Simulation summary

Calculations on the Ta-Mg pair (Ta(Hf)–Mg(Hf)) in m-hafnia (in its lowest form at each charge) with hybrid DFT (HSE06) (remark: not checked against measurements) yield a lowest principal value of the defect elastic dipole, q = -1, Fermi energy at the valence-band maximum (expansion positive) of -8.4 eV, a median eigenvalue of Pij for q = -1 and EF = Ev (positive = lattice expansion) of -5.7 eV and a maximum eigenvalue of the elastic dipole tensor Pij for q = -1 and EF = E_VBM (positive = expansive) of -1.8 eV.

Calculations on the Cu-Sn pair (Cu(i)–Sn(Si)) in α-quartz silicon dioxide (in its lowest form at each charge) with DFT (r2SCAN) (remark: not checked against measurements) yield a lowest principal value of the defect elastic dipole, q = +1, Fermi energy at the valence-band maximum (expansion positive) of 1.5 eV, a median eigenvalue of Pij for q = +1 and EF = Ev (positive = lattice expansion) of 4.0 eV and a maximum eigenvalue of the elastic dipole tensor Pij for q = +1 and EF = E_VBM (positive = expansive) of 10.1 eV.